Simulation summary

At the harmonic transition-state theory on r2SCAN+rVV10//rev-vdW-DF2 level, the surface reaction WCl2(ads) + H(ads) → WCl(ads) + HCl(ads) on W(110) (remark: the same calculation in rev-vdW-DF2 missed its lab check on barriers; only an estimate, as no saddle converged) shows a log10 of the forward rate constant in s⁻¹ (200 °C, per site at unit coverages) of -16.5, a log10 of the forward rate constant in s⁻¹ (300 °C, per site at unit coverages) of -10.9, a log10 of the forward rate constant in s⁻¹ (400 °C, per site at unit coverages) of -6.9 and a log10 of the backward rate constant in s⁻¹ (300 °C, per site at unit coverages) of 9.8. At the DFT-r2SCAN level, magnesium at an interstitial site in CuAu-I Ga0.5Al0.5As (ordered phase of the alloy) (remark: the guest may have taken a host atom's site) shows a distance from the Mg atom to its nearest neighbour, As (charge 0) of 2.45 Å. According to DFT-r2SCAN, F on O's site in amorphous In-Ga-Zn oxide (In:Ga:Zn = 1:4:1) (charge -1, as a fluoride ion, with two electrons trapped near it, with F bonded to Ga at 1.89 Å, In at 2.34 Å) (remark: a learned potential made the glass) has a highest harmonic wavenumber of the defect's atoms, with the host held of 416 cm-1 and a Bader charge of that F of -0.80 e. According to transition-state theory on HSE06-D3(BJ)//r2SCAN+rVV10, the reaction [C2F3O2]* + Ru(EtCp)2 → EtCp* + [C2F3O2]Ru(EtCp) (Ru(EtCp)2 = bis(ethylcyclopentadienyl)ruthenium) at a full inhibitor layer of CF3COOH (bound by CF3COOH + OH* → C2O2F3* + H2O; 3.4 per nm²) on non-crystalline SiO2 with 4.1 surface OH groups per square nanometer (10 Pa gas pressure, 1.45 nm² cell) (remark: not checked against measurements; crowded by its periodic images; from a constrained structure, not a true saddle; one patch of a glass that a learned potential made; the slab has a lower form; with estimated vibrations) has a Arrhenius activation energy of the reaction from the adsorbed state (250 °C) of 3.78 eV and a log10 of the rate constant of the reaction from the adsorbed state in s⁻¹ (250 °C) of -25.3.